Computed values

| Crystal | Space group | Theory | Calculated onset–gap separation (E$_{onset}$ − E$_{gap}$) [eV] | Energy at which direct absorption first reaches 10 per micrometre [eV] | α$_{dir}$(589 nm) [per μm] | Theoretical maximum power conversion efficiency of a 0.5 μm thick solar cell from direct absorption [%] |
|---|---|---|---|---|---|---|
| barium calcium silicide BaCaSi | Pnma, No. 62 | r2SCAN shifted to the HSE06 gap | 0.03 | 1.35 | 42 | 21.1 |
| sodium lithium tin bromide Na$_{2}$LiSnBr$_{6}$ | R3, No. 146 | r2SCAN+rVV10 shifted to the HSE06 gap | 0.08 | 3.46 | 0.00 | 2.8 |
| Mo$_{4}$O$_{4}$(PO$_{4}$)$_{5}$ | Cc, No. 9 | r2SCAN+U shifted to the HSE06 gap | 0.01 | 3.26 | 0.00 | 16.0 |
| Ac$_{2}$ONI | I$\bar{4}$m2, No. 119 | r2SCAN+rVV10 shifted to the HSE06 gap | 0.49 | 3.75 | 0.00 | 6.7 |
| bismuth tin sulfide Bi$_{2}$Sn$_{2}$S$_{5}$ | P$\bar{3}$m1, No. 164 | r2SCAN+rVV10 shifted to the HSE06 gap | 0.13 | 1.33 | 42 | 21.5 |
| potassium sodium aluminum phosphide KNa$_{2}$AlP$_{2}$ | Ibam, No. 72 | r2SCAN+rVV10 shifted to the HSE06 gap | 0.43 | 2.71 | 0.0064 | 14.0 |
| FrRbAg2Te2 | P-3m1 | r2SCAN+rVV10 shifted to the HSE06 gap | 0.02 | 2.18 | 7.8 | 32.1 |
| BaRuSbO$_{6}$ | P312, No. 149 | r2SCAN shifted to the HSE06 gap | 0.13 | 3.03 | 0.00 | 9.6 |
| Tl2CdGeSe4 | I-42m | r2SCAN+rVV10 shifted to the HSE06 gap | 1.00 | 2.40 | 0.80 | 10.4 |
| Na2CuSiS4 | I-4 | r2SCAN shifted to the HSE06 gap | 0.35 | 1.89 | 33 | 20.2 |
| RbInIBr | P4/mmm, No. 123 | r2SCAN+rVV10 shifted to the HSE06 gap | 0.10 | 3.16 | 0.00 | 13.7 |
| HgCdS2 | Pmn21 | r2SCAN+rVV10 shifted to the HSE06 gap | 0.06 | 2.59 | 7.5 | 31.3 |
| thorium nitride Th$_{3}$N$_{4}$ | R$\bar{3}$m, No. 166 | r2SCAN shifted to the HSE06 gap | 0.74 | 3.28 | 0.00 | 3.1 |
| NiBSe$_{3}$ | C2/m, No. 12 | r2SCAN+rVV10 shifted to the HSE06 gap | 0.58 | 1.23 | 57 | 7.7 |
| Sr$_{2}$FeTeO$_{6}$ | P$\bar{1}$, No. 2 | r2SCAN+U shifted to the HSE06 gap | 1.38 | 4.55 | 0.00 | 3.2 |
| BaAuScSe$_{2}$S | Cmcm, No. 63 | r2SCAN shifted to the HSE06 gap | 0.30 | 2.95 | 1.3 | 17.6 |
| Sr2InMoO6 | P21/c | r2SCAN+U shifted to the HSE06 gap | 0.26 | 3.94 | 4.8 | 12.8 |
| magnesium mercury cadmium sulfide Mg$_{2}$HgCdS$_{4}$ | I$\bar{4}$2m, No. 121 | r2SCAN shifted to the HSE06 gap | 0.03 | 3.61 | 0.00 | 10.1 |
| cesium manganese oxide Cs$_{2}$MnO$_{4}$ | Cc, No. 9 | r2SCAN+U shifted to the HSE06 gap | 0.05 | 2.22 | 0.00 | 7.9 |
| Ag3UI2Br6 | C2/m | r2SCAN+U shifted to the HSE06 gap | 0.11 | 1.71 | 6.5 | 28.2 |
| magnesium zinc antimonide Mg$_{2}$ZnSb$_{2}$ | P3m1, No. 156 | r2SCAN shifted to the HSE06 gap | 1.14 | 1.73 | 22 | 1.1 |
| cesium scandium neptunium selenide CsScNpSe$_{5}$ | Cmcm, No. 63 | r2SCAN+rVV10 shifted to the HSE06 gap | 0.40 | 2.06 | 18 | 21.2 |
| Mn$_{3}$Sn(PO$_{4}$)$_{4}$ | Pm, No. 6 | r2SCAN+U shifted to the HSE06 gap | 0.37 | 1.47 | 0.00 | 15.3 |
| bismuth copper palladium oxide Bi$_{2}$CuPdO$_{6}$ | P2$_{1}$/c, No. 14 | r2SCAN shifted to the HSE06 gap | 0.12 | 2.01 | 17 | 22.7 |